First-principles data

According to r2SCAN+D3(BJ), As1 Cl1 S1 in P21/m has a lowest ω_opt(Γ) (< 0 if imaginary) of -81.81 cm-1.

At the HSE06 level, Mg3 O4 V1 in P2/c ((100) plane strained biaxially by -3.6%) shows a lowest ω_opt(Γ) (< 0 if imaginary) of 226.1 cm-1.

At the PBEsol level, Hf2 Mg3 Ru1 in P4/mmm shows a lowest ω_opt(Γ) (< 0 if imaginary) of 37.48 cm-1.

At the PBEsol level, chalcopyrite CuInSe2 (P = 1 GPa) shows a lowest ω_opt(Γ) (< 0 if imaginary) of 54.29 cm-1, a lattice thermal conductivity (κ_xx + κ_yy + κ_zz)/3 at 300 K of 7.714 W/(m K), a lattice thermal conductivity κ_⊥ (normal to c) at 300 K of 7.716 W/(m K), a κ_ph ∥ c at 300 K of 7.710 W/(m K) and an isotropic average of the lattice thermal conductivity tensor at 300 K in the absence of isotopic disorder of 7.790 W/(m K). In experiments on CuInSe2 (I-42d) at ambient pressure, the thermal conductivity is 8.6 W/(m K) (273 K). In experiments on CuInSe2 (chalcopyrite, I-42d) at ambient pressure, the thermal conductivity is 3.7 W/(m K) (300 K).

At the r2SCAN level, Cs1 H1 Sn1 in Ama2 ([010], [100] shear strain component = +1.5%) shows a lowest ω_opt(Γ) (< 0 if imaginary) of 38.47 cm-1.

According to PBEsol, Cs1 Rh1 Se2 in P-3m1 has a lowest ω_opt(Γ) (< 0 if imaginary) of 54.46 cm-1.

According to HSE06, Cd3 Hg2 S8 Zn3 in P3m1 (P = 3 GPa) has a lowest ω_opt(Γ) (< 0 if imaginary) of 17.30 cm-1.

According to MACE-MPA-0 (machine-learned potential), Cu1 Fe1 in Cmmm has a lowest ω_opt(Γ) (< 0 if imaginary) of 138.7 cm-1.

According to r2SCAN+D3(BJ), F6 Hg1 Tl1 in P-1 has a lowest ω_opt(Γ) (< 0 if imaginary) of 66.05 cm-1.

According to PBEsol, BaCaTe2 in R3m (on the lattice of BaSrTe2) has a lowest ω_opt(Γ) (< 0 if imaginary) of 65.98 cm-1, an average high-frequency dielectric constant of 6.321, a n_∞ (orientational average) of 2.514 and a Δn (n_e − n_o) of 0.147.

According to PET-OMat-S (machine-learned potential), PtPd2 in Cmcm (-4.5% uniaxial strain along [001]) has a lowest ω_opt(Γ) (< 0 if imaginary) of 85.20 cm-1.

At the HISS level, TaNiCu4 in F-43m shows a lowest ω_opt(Γ) (< 0 if imaginary) of 80.00 cm-1.

According to PBEsol, Ge1 Se5 Sr4 in I4 (same cell size and shape as Ca4GeSe5) has a lowest ω_opt(Γ) (< 0 if imaginary) of 59.89 cm-1.

At the PET-MAD-S 1.6+D3(BJ) (machine-learned potential) level, F2 H5 N1 in Imm2 shows a lowest ω_opt(Γ) (< 0 if imaginary) of 97.94 cm-1.

At the PBEsol level, Bi1 Cu1 O4 in Cmmm ((001) plane strained biaxially by +0.5%) shows a lowest ω_opt(Γ) (< 0 if imaginary) of 114.7 cm-1.

At the PBEsol level, Ru2 Si1 Zr1 in Fm-3m (P = 6 GPa) shows a lowest ω_opt(Γ) (< 0 if imaginary) of 231.6 cm-1, a lattice thermal conductivity (κ_xx + κ_yy + κ_zz)/3 at 300 K of 17.93 W/(m K) and an isotropic average of the lattice thermal conductivity tensor at 300 K in the absence of isotopic disorder of 20.24 W/(m K).

At the GFN1-xTB (tight binding) level, Nb in Fddd ((010) plane strained biaxially by +1.5%) shows a lowest ω_opt(Γ) (< 0 if imaginary) of 43.15 cm-1.

At the PBEsol level, C2 N2 Nb1 Zr3 in P-6m2 shows a lowest ω_opt(Γ) (< 0 if imaginary) of 121.0 cm-1, a phonon-limited basal-plane resistivity at 300 K of 36.68 μΩ·cm, a phonon-induced electrical resistivity in the c direction at 300 K of 36.34 μΩ·cm, an electron-phonon coupling parameter of 0.609 and an electronic mean free path ℓ at 300 K of 5.308 nm.

At the MACE-MPA-0 (machine-learned potential) level, As1 Cd1 In1 S1 in R3m shows a lowest ω_opt(Γ) (< 0 if imaginary) of 44.95 cm-1.

According to r2SCAN+D4, BeCdSe2 in P-4m2 has a lowest ω_opt(Γ) (< 0 if imaginary) of 78.00 cm-1, an average high-frequency dielectric constant of 6.143, a n_∞ (orientational average) of 2.478 and a Δn (n_e − n_o) of 0.076.

At the PET-OMat-S (machine-learned potential) level, Hf1 N3 Nb1 V1 in P312 shows a lowest ω_opt(Γ) (< 0 if imaginary) of 122.2 cm-1.

At the PET-OMat-S (machine-learned potential) level, Mn1 Pd5 in P-62m ([1-100], [11-20] shear strain component = +2.25%) (remark: not the ground state) shows a lowest ω_opt(Γ) (< 0 if imaginary) of 94.96 cm-1.

According to SevenNet-0+D3(BJ) (machine-learned potential), Bi1 S1 Sb3 Te5 in Pm ([001] axis strained uniaxially by +1.2%) has a lowest ω_opt(Γ) (< 0 if imaginary) of 31.38 cm-1.

At the r2SCAN+D3(BJ) level, Mg2PN3 in Cmc21 (+0.5% uniaxial strain along [001]) shows a lowest ω_opt(Γ) (< 0 if imaginary) of 241.4 cm-1, an average high-frequency dielectric constant of 3.958 and a n_∞ (orientational average) of 1.990.